Computed values

At the DD-RSH-CAM level, a F interstitial (F(i)) in sphalerite (ZnS) (remark: a lower state may be missing; this method missed its lab check) shows a most positive thermodynamically stable charge state of 1 e and a minimum stable charge state of -1 e.
At the harmonic transition-state theory on RPBE//rev-vdW-DF2 level, the elementary step CH2CHCH2* + O* → CH2CHCH* + OH* on Ir(100) shows a log10 of the forward rate constant in site⁻¹ s⁻¹ at 200 °C and unit coverages of 3.7, a log10 of the forward rate constant in site⁻¹ s⁻¹ at 300 °C and unit coverages of 5.3, a log10 of the forward rate constant in site⁻¹ s⁻¹ at 400 °C and unit coverages of 6.4 and a log10(k_rev/s⁻¹) at 300 °C, per site at unit coverages of 2.8.
At the HSE06 level, a Mn interstitial neighboring a substitutional Au impurity (Mn(i)–Au(Si)) in diamond cubic Si (Fd-3m) (N↑ − N↓ equivalent to 4 μB at q = 0 and 5 μB at q = -1) (remark: such energies were too low in their lab check) shows a vertical emission energy for radiative electron capture at charge state 0 of 0.24 eV, a vertical defect-to-conduction-band transition energy, initial charge -1 of 0.42 eV, a vertical optical emission energy, defect to valence band, charge -1 before capture of 0.72 eV and an optical ionization energy (vertical) for hole detrapping from charge 0 of 0.90 eV.
According to TASK, Si on C's site near the interface of nitrided SiO2 on 4H-SiC(11-20) (6.8 Å into the 4H-SiC from interface 2, at a site bonded to 4 Si) (remark: one site in one model; shallow levels aren't counted) has a stable charge state q at E_F = E_V (4H-SiC) of 1 e and a lowest-formation-energy charge state at the 4H-SiC conduction band minimum of 0.00 e.
According to r2SCAN, an In atom (neighbours O at 2.01, 2.04, 2.05, 2.23 and 2.43 Å; nearest metal Ga at 3.28 Å; 2.23 Å from the defect) at an O vacancy (charge +2; the missing O was bonded to 3 In and 1 Ga; nearest metals In at 1.9 Å, In at 2.2 Å, Ga at 2.4 Å, In at 2.6 Å and In at 3.3 Å) in amorphous In-Ga-O with In:Ga = 3:1 (remark: such values missed their lab check, which had only other elements; a learned potential made the glass) has a ¹¹⁵In quadrupole coupling C_Q (eQV_zz/h) of 270 MHz and a quadrupolar asymmetry parameter η_Q of 0.13.
According to PBEsol + harmonic transition-state theory on rescaled r²SCAN geometries and vibrations, N migration by the interstitial mechanism in NbC (Fm-3m) (under 1 bar of N2, as if the solution stayed dilute and no compound formed) (remark: not checked against measurements; the defect's cell may have distorted, which slightly raises its energy; the barrier differs much at the rougher settings that chose the path) has a log10 permeability in atoms/(m·s) at 100 °C of -44.1, a log10 permeability in atoms/(m·s) at 400 °C of -16.4 and a log10 permeability in atoms/(m·s) at 800 °C of -3.4.
At the LC-ωPBE level, a Si DB backed by three O atoms near the Si0.75Ge0.25(001)/SiO2 interface, Si0.75Ge0.25 strained to Si (3.6 Å into the amorphous SiO2 from interface 2, total charge 0, reaction: Si• + H2O → Si-OH + H) (remark: one path at one site in one model; the bonds that change differ from those named; the released atom ends up bonded, not free; not checked against measurements) shows an apparent activation energy relative to the separated neutral dangling bond and gas-phase H2O of 0.64 eV and an energy of the reaction-path end point relative to the neutral dangling bond and H2O at infinite separation of -1.58 eV.
According to DD-PBE0 on HSE06 geometries, a Zr substitutional on Al neighboring a C substitutional on N (Zr(Al)–C(N)) in wurtzite AlN (charge +1, spin 1/2, about C3v symmetry, nucleus: N with 4 Al at 1.89 to 1.90 Å, 2.94 Å from the atom with the most spin, mean of 3 alike) has a ¹⁴N Fermi contact hyperfine constant of 5.12 MHz, a dipolar hyperfine coupling T of ¹⁴N (A∥ = A_iso + 2T) of 2.87 MHz and a net spin within the atom's Voronoi cell of 0.051 electrons.